First-principles data

When gaseous IrCl3 (name: iridium trichloride) is calculated with PBE0-D3(BJ)//ωB97X-D3(BJ) (remark: not checked against measurements), the vertical ionization potential is 9.67 eV and the EA_v is 3.09 eV.

When gaseous TiF2Cl2 (name: dichlorodifluorotitanium) is calculated with CCSD(T)//ωB97X-D3(BJ), the vertical ionization potential is 12.27 eV.

When gaseous LuOCl (name: chlorooxolutetium) is calculated with PBE0-D3(BJ)//ωB97X-D3(BJ) (remark: not checked against measurements), the vertical ionization potential is 9.08 eV, the first adiabatic ionization energy is 8.63 eV, the EA_v is 1.63 eV, the electron affinity E(optimized neutral) − E(optimized anion) is 1.72 eV and the negative-ion vertical detachment energy is 1.80 eV.

When gaseous MoBr2(CO)2 (name: dibromodicarbonylmolybdenum) is calculated with B2GP-PLYP-D3(BJ)//ωB97X-D3(BJ) (remark: not checked against measurements), the vertical ionization potential is 8.39 eV, the first adiabatic ionization energy is 8.19 eV, the EA_v is 2.67 eV, the electron affinity E(optimized neutral) − E(optimized anion) is 3.12 eV and the negative-ion vertical detachment energy is 3.42 eV.

We ran r2SCAN-D4//ωB97X-D3(BJ) on gaseous BEt2Cl (name: chlorodiethylborane) (remark: this method's mean absolute error is over its lab check's limit) and found that its vertical ionization potential is 9.72 eV.

We ran r2SCAN-D4//ωB97X-D3(BJ) on gaseous TiF4(thf) (name: tetrafluoro(tetrahydrofuran)titanium) (remark: not checked against measurements) and found that its vertical ionization potential is 10.71 eV, its adiabatic IE to a weakly bound cationic complex of fragments is 9.44 eV, its EA_v is 0.26 eV, its electron affinity E(optimized neutral) − E(optimized anion) is 0.69 eV and its negative-ion vertical detachment energy is 1.58 eV.

We ran ωB97M-V//ωB97X-D3(BJ) on gaseous YCl2(SMe) (name: dichloro(methanethiolato)yttrium) (remark: not checked against measurements) and found that its vertical ionization potential is 9.35 eV, its first adiabatic ionization energy is 8.65 eV, its EA_v is 1.11 eV, its electron affinity E(optimized neutral) − E(optimized anion) is 1.26 eV and its negative-ion vertical detachment energy is 1.42 eV.

When gaseous Hf(O)H (name: hydridooxohafnium) is calculated with CCSD(T)//ωB97X-D3(BJ) (remark: not checked against measurements), the vertical ionization potential is 7.35 eV, the ionization energy (adiabatic, cation rearranged) is 7.42 eV, the EA_v is 1.62 eV, the electron affinity E(optimized neutral) − E(optimized anion) is 1.69 eV and the negative-ion vertical detachment energy is 1.71 eV.

We ran ωB97M-V//ωB97X-D3(BJ) on gaseous SiCl (name: chlorosilylidyne radical) (remark: not checked against measurements) and found that its vertical ionization potential is 7.24 eV, its EA_v is 0.94 eV and its negative-ion vertical detachment energy is 1.26 eV.

When gaseous SnCl2I (name: dichloroiodotin) is calculated with r2SCAN-D4//ωB97X-D3(BJ) (remark: not checked against measurements), the vertical ionization potential is 9.02 eV, the first adiabatic ionization energy is 8.38 eV and the electron affinity E(optimized neutral) − E(optimized anion) is 3.89 eV.

We ran PBE0-D3(BJ)//ωB97X-D3(BJ) on gaseous NbCl4(SMe) (name: tetrachloro(methanethiolato)niobium) (remark: not checked against measurements) and found that its vertical ionization potential is 9.57 eV, its first adiabatic ionization energy is 8.71 eV, its EA_v is 2.64 eV, its electron affinity E(optimized neutral) − E(optimized anion) is 3.01 eV and its negative-ion vertical detachment energy is 3.22 eV.

When gaseous SiH2(NMe2)2 (name: bis(dimethylamino)silane) is calculated with ωB97M-V//ωB97X-D3(BJ) (remark: not checked against measurements), the vertical ionization potential is 8.29 eV and the first adiabatic ionization energy is 7.69 eV.